a Pca2_1 HfO2 (110) slab in vacuum (8 cation layers) (polar axis [001], H2O-covered surfaces (5 H2O/36 Å² each)) was studied in r2SCAN+rVV10 (remark: not checked against measurements; some molecules are loosely bound and turn easily; sensitive to the arrangement of H), where its cation layer 7–8 spacing change vs. bulk (layer 1 on the higher-E_vac side) equals 2.0 %.